DFT results

* Nb2Ba4O9 (space group P6_3/m): HSE06 hybrid DFT smallest vertical energy difference, up to 5 eV, between the electron band and the next band near the conduction band edge in HSE06 0.01 eV
* GaScZn3O6 (space group R3m): HSE06 hybrid DFT smallest vertical energy difference, up to 5 eV, between the electron band and the next band near the conduction band edge in HSE06 1.31 eV
* Sn3Zn2O8 (space group P6_3mc): HSE06 hybrid DFT smallest vertical energy difference, up to 5 eV, between the electron band and the next band near the conduction band edge in HSE06 2.02 eV
* Ga2MgGeN4 (space group I-42m): HSE06 hybrid DFT smallest vertical energy difference, up to 5 eV, between the electron band and the next band near the conduction band edge in HSE06 0.99 eV
* BaBr2O6 (space group C2/c): HSE06 hybrid DFT smallest vertical energy difference, up to 5 eV, between the electron band and the next band near the conduction band edge in HSE06 0.30 eV
* Mg2BaO3 (space group Immm): HSE06 hybrid DFT smallest vertical energy difference, up to 5 eV, between the electron band and the next band near the conduction band edge in HSE06 2.21 eV
* Bi2Ba2O5 (space group P2_1/c): HSE06 hybrid DFT smallest vertical energy difference, up to 5 eV, between the electron band and the next band near the conduction band edge in HSE06 0.85 eV
* BaSiO3 (space group P2_12_12_1): HSE06 hybrid DFT smallest vertical energy difference, up to 5 eV, between the electron band and the next band near the conduction band edge in HSE06 1.05 eV
* SrB4O7 (space group Pmn2_1): HSE06 hybrid DFT smallest vertical energy difference, up to 5 eV, between the electron band and the next band near the conduction band edge in HSE06 0.30 eV
* CdZn3O4 (space group P3m1): HSE06 hybrid DFT smallest vertical energy difference, up to 5 eV, between the electron band and the next band near the conduction band edge in HSE06 2.36 eV
* Ho2BaO4 (space group Pnma): HSE06 hybrid DFT (remark: without spin-orbit coupling) smallest vertical energy difference, up to 5 eV, between the electron band and the next band near the conduction band edge in HSE06 0.47 eV
* Al2MgGeN4 (space group I-42m): HSE06 hybrid DFT smallest vertical energy difference, up to 5 eV, between the electron band and the next band near the conduction band edge in HSE06 0.02 eV
* Ga3InN4 (space group P-43m): HSE06 hybrid DFT smallest vertical energy difference, up to 5 eV, between the electron band and the next band near the conduction band edge in HSE06 2.13 eV
* alpha-quartz-type GaAsO4: HSE06 hybrid DFT smallest vertical energy difference, up to 5 eV, between the electron band and the next band near the conduction band edge in HSE06 1.36 eV
* orthorhombic MgSiN2 (space group Pna2_1): HSE06 hybrid DFT smallest vertical energy difference, up to 5 eV, between the electron band and the next band near the conduction band edge in HSE06 1.06 eV
* Pb6GeO8 (space group F-43m): HSE06 hybrid DFT smallest vertical energy difference, up to 5 eV, between the electron band and the next band near the conduction band edge in HSE06 0.80 eV
* β-Sr2SiO4 (space group P21/c): HSE06 hybrid DFT smallest vertical energy difference, up to 5 eV, between the electron band and the next band near the conduction band edge in HSE06 1.06 eV
* Ga2InN3 (space group Cmc2_1): HSE06 hybrid DFT smallest vertical energy difference, up to 5 eV, between the electron band and the next band near the conduction band edge in HSE06 2.64 eV
* NbAsO4 (space group Pnna): HSE06 hybrid DFT smallest vertical energy difference, up to 5 eV, between the electron band and the next band near the conduction band edge in HSE06 0.00 eV
* beta-Y2Si2O7 (space group C2/m): HSE06 hybrid DFT smallest vertical energy difference, up to 5 eV, between the electron band and the next band near the conduction band edge in HSE06 0.97 eV
* Th2AsON (space group P3m1): HSE06 hybrid DFT smallest vertical energy difference, up to 5 eV, between the electron band and the next band near the conduction band edge in HSE06 1.62 eV
* Ca3SbBO3 (space group P6_3/mmc), carriers: electrons: HSE06 hybrid DFT smallest vertical energy difference, up to 5 eV, between the electron band and the next band near the conduction band edge in HSE06 0.09 eV
* Ga5Lu3O12 (space group Ia-3d): HSE06 hybrid DFT smallest vertical energy difference, up to 5 eV, between the electron band and the next band near the conduction band edge in HSE06 1.61 eV
* orthorhombic perovskite PbSrO3: HSE06 hybrid DFT smallest vertical energy difference, up to 5 eV, between the electron band and the next band near the conduction band edge in HSE06 2.46 eV